Computed values

Q: What does DFT-PBEsol give for Sc4Sb2GeP [P-3m1]?
A: The lowest ω_opt(Γ) (< 0 if imaginary) is 75.58 cm-1.

Task: estimate the DFT-PBEsol result for hexagonal Li2 Nb1 Se4 V1 [#187].
Answer: lowest ω_opt(Γ) (< 0 if imaginary) 49.65 cm-1

Task: estimate the PET-OMat-S (machine-learned potential) result for monoclinic Mn2 Zr7 [#12].
Answer: lowest ω_opt(Γ) (< 0 if imaginary) 50.44 cm-1

Task: estimate the MEAM (force field) result for tetragonal Mo1 Pd8 [#139].
Answer: lowest ω_opt(Γ) (< 0 if imaginary) 107.4 cm-1

Task: estimate the DFT-PBEsol result for rhombohedral Au2 Ga1 Rh1 Sc4 [#166].
Answer: lowest ω_opt(Γ) (< 0 if imaginary) 42.71 cm-1

Q: What does SevenNet-l3i5 (machine-learned potential) give for monoclinic In2 N2 O1 S1 Zn2 [#6]?
A: The lowest ω_opt(Γ) (< 0 if imaginary) is 66.82 cm-1.

Task: estimate the DFT-PBEsol result for tetragonal Cd5 La1 Sr4 [#123].
Answer: lowest ω_opt(Γ) (< 0 if imaginary) 33.20 cm-1

Q: What does DFT (LDA) give for tetragonal Cs1 H1 I2 [#140]?
A: The lowest ω_opt(Γ) (< 0 if imaginary) is 16.12 cm-1.

Q: What does rVV10 give for monoclinic C6H4Br2O2Se [#7]?
A: The lowest ω_opt(Γ) (< 0 if imaginary) is 23.61 cm-1.

Task: estimate the MACE-MPA-0 (machine-learned potential) result for tetragonal Ba2 Cu1 Ir1 O6 [#87].
Answer: lowest ω_opt(Γ) (< 0 if imaginary) -41.45 cm-1

Q: What does SevenNet-l3i5 (machine-learned potential) give for hexagonal Hf1 Pt1 Si1 [#189]?
A: The lowest ω_opt(Γ) (< 0 if imaginary) is 68.92 cm-1.

Q: What does DFT-PBEsol give for Na2CAs2 [I4/mmm]?
A: The lowest ω_opt(Γ) (< 0 if imaginary) is 20.39 cm-1, the strong-absorption onset (α = 10 μm⁻¹) is 1.027 eV, the reflectance R at λ = 589 nm is 25.49 %, the n at 589 nm is 2.407, the 589 nm extinction coefficient is 1.146 and the n at 193 nm is 1.776.